Computed values

formula & symmetry & case & method & remark & result \\
\hline
SnGe$_4$C & Cm & uniaxially strained by -1.5% along [001] & r2SCAN & - & lattice parameter a 12.83 Å; b-axis lattice constant 3.841 Å; unit cell dimension c 5.411 Å; ρ 5.761 g/cm³; average distance from each atom to its closest neighbor 2.204 Å; minimum distance from C to its nearest neighbors 1.988 Å \\
BaCdAsF & P4/nmm & - & LDA & - & average volume per atom 22 A^3/atom \\
Tl5HF4 & C2/m & - & r2SCAN & - & average Tl-site bond length (6 nearest neighbors) 2.763 Å \\
Ag$_9$Au & Pmmm & - & GFN1-xTB (tight binding) & without LO-TO splitting & highest optical phonon frequency at Γ 158 cm-1 \\
CuSi & F$\bar{4}$3m & - & PBEsol+D3(BJ) & - & DOS within ~0.2 eV of E$_F$ 0.590 states/eV per atom; mean magnitude of the group velocity on the Fermi surface 9.200 10⁵ m/s; E − E(Immm) 754.4 meV atom⁻¹ \\
ScBr2I & C2/m & -1.2% biaxial strain in the (001) plane & HSE06+D3 & - & computed band gap 3.6 eV \\
Fe6BSi2 & P-62m & +3% biaxial strain in the (0001) plane & WC & - & DOS within ~0.2 eV of E$_F$ 0.646 states/eV per atom; degree of spin polarisation around E$_F$ -38.40 %; largest local spin magnetic moment μ$_{spin}$ 2.104 μB \\
VCd$_3$ & Pm$\bar{3}$m & uniaxial strain ∥ [110]: -1.5%, transverse dimensions constant & AM05 & not the ground state; doubtful: the run may have ended in a false, metastable or unconverged electronic or spin state & total magnetic moment per atom 0.5 μB/atom \\
YAgSi & P6$_3$/mmc & - & PBEsol & - & c$_{33}$ 106.2 GPa; c$_{44}$ 55.39 GPa; isotropic Poisson ratio (VRH) 0.266; longitudinal wave velocity of the polycrystalline aggregate 5.169 km/s; S-wave velocity of the polycrystalline material 2.918 km/s; Debye temperature Θ$_D$ from the average sound velocity 356.0 K \\
C$_{19}$H$_{14}$F$_6$N$_2$ & P$\bar{1}$ & 1.5 GPa & r2SCAN+rVV10 & doubtful & conduction-band effective mass 9.05 m₀ \\
Ga$_2$SSe$_2$ & C2/m & using the Sc$_2$SSe$_2$ cell parameters & r2SCAN & - & average distance from each atom to its closest neighbor 2.456 Å; average Ga-site bond length (6 nearest neighbors) 2.633 Å \\
Mg$_5$ZrTa$_3$ & C2/m & ordered C2/m structure with 50% unlike-atom pairs & r2SCAN & - & E$_f$ 0.1 eV atom⁻¹ \\